{"compound": "SrCu", "space_group": "No. 194", "method": "DFT (PBEsol)", "density [g/cm³]": 4.20, "states at Fermi level [per eV per atom]": 0.58}
{"compound": "defect formed by adding 3 C and 2 N to silicon (geometry 622329)", "method": "DFT (r2SCAN)", "energy from the start [eV]": -2.01}
{"compound": "(111) surface of diamond strained by +1.5% and fully terminated with equal numbers of chlorine, fluorine and hydrogen atoms", "method": "r2SCAN", "ionisation potential [eV]": 6.23, "electron affinity [eV]": 1.96}
{"compound": "Pa2NiIn4Te2", "space_group": "I-4m2", "method": "DFT (r2SCAN)", "formation energy [eV per atom]": -0.39}